Computed values

Zr2AlSi2 (P-1) by SOGGA => density of states within about 0.4 eV of the Fermi energy 0.446 states/eV per atom
Ni8Te (001) (I4/mmm, No. 139), 7.2 Å thick film by vdW-DF2 => magnetic moment per atom 0.4 μB/atom
Pu3Ga (Pm-3m) by DFT-LDA (remark: not the ground state) => density of states within about 0.2 eV of the Fermi energy 3.344 states/eV per atom, avg. Fermi velocity vF 1.213 10⁵ m/s, electron spin polarization in an energy window around EF 59.11 %, maximum local spin moment 4.747 Bohr magnetons
Ti3TaIn2 (110) (P4/mmm, No. 123), 7.0 Å thick film by GGA-PBEsol => density of states within about 0.2 eV of the Fermi energy 1.338 states/eV per atom
Ca2Sr6NiPd (Amm2, No. 38) by optB86b-vdW (remark: doubtful: it includes the strain energy of another functional's geometry) => energy relative to the composition-weighted average of CaSr3Pd and CaSr3Ni in their I4mm forms 0.299 meV/atom
Tl2SnTe5 (Fmmm, No. 69), neutral tellurium-on-thallium antisite (Te_Tl) (next to 12 Te and 2 Tl), 32-atom simulation cell, with respect to the elemental phases by GGA-PBEsol => defect formation energy 1.6 eV
LiC12 (P6/mmm, No. 191), isolated sheet, 3L by r²SCAN+D3(BJ) => theoretical bandgap energy 0.0 eV [experiment: bulk LiC12 (P6/mmm): band gap 0 eV (a metal, no gap)]
PbAl2ZrO6 (P-3m1), (11-20) surface, 6.9 Å film by r²SCAN => VBM depth below vacuum 4.7 eV